First-principles data

With HSE06, we obtain for a complex of a B-site vacancy and a N-site vacancy in boron nitride (F4̄3m) (charge -1, spin 1/2, about Cs symmetry, nucleus: B with 4 N at 1.48 to 1.60 Å, 3.04 Å from the atom with the most spin, mean of 2 alike) (remark: in a test radical the isotropic part was over 25% off the all-electron value) a smallest-magnitude principal value of the ¹¹B hyperfine tensor of -2.20 MHz, a boron-11 HFC principal value (second largest in magnitude) of -3.83 MHz, a largest-magnitude principal value of the ¹¹B hyperfine tensor of -4.55 MHz and a core-polarization contribution to the ¹¹B isotropic hyperfine coupling constant of 0.37 MHz.